1. Hg₂MgSSe₂ in P3m1: PET-MAD-S 1.6 (machine-learned potential) shear modulus (VRH average) 15.39 GPa, isotropic Young's modulus in the Voigt–Reuss–Hill (VRH) scheme 41.84 GPa, elastic stiffness constant C11 70.00 GPa, elastic stiffness constant C12 41.34 GPa, elastic stiffness constant C13 34.69 GPa, elastic stiffness constant C33 83.39 GPa